Simulation summary

AlGaP2 (space group P3m1)
functional: MS2
cell volume per atom: 20.6 Å3/atom

NbFeBa2O6 (space group P4/mmm), initial space group P4/mmm
functional: DFT (LDA)
remark: not the ground state
density of states within about 0.2 eV of the Fermi energy: 0.262 states/eV per atom
spin polarization P close to the Fermi level: -43.20 %
largest atomic spin magnetic moment: 3.198 μB

Mo3ReS5Se3 (space group P3m1), +1.2% uniaxial strain along [11-20]
functional: GFN1-xTB (tight binding)
remark: doubtful: it relaxed to a cell whose proportions differ from the given one's by over 8%
density of states within about 0.4 eV of the Fermi energy: 0.294 states/eV per atom
elastic strain energy: 0.774 meV per atom
uniaxial tensile stress (negative in compression): 1.175 GPa

Cd4Te3Se (space group P-43m), sheared by +3.6% between the [001] and [110] axes
functional: DFT (LDA)
directional harmonic mean hole mass ⟨1/mh*⟩⁻¹: 0.117 m_e

half-Heusler BiNiY (space group F-43m)
functional: PW91
calculated Eg^dir: 0.471 eV

L10 PdFe, P = 5 GPa
functional: DFT (r2SCAN)
lowest Γ-point phonon frequency excluding acoustic modes (imaginary reported as negative): 176.6 1/cm

CuAu-I ordered InGaAs2, (001) biaxial strain, ε∥ = +1%, ε⊥ = 0
functional: DFT (PBEsol)
remark: without LO-TO splitting
highest optical phonon frequency at Γ: 229 1/cm

NbHfGe2O8 (space group P-4m2), P = 1.5 GPa
functional: DFT (PBE)
cell volume per atom: 10.8 Å3/atom